When Ti6Ga2Al in P-62m is calculated with DFT-r2SCAN, the bulk modulus K is 114 GPa.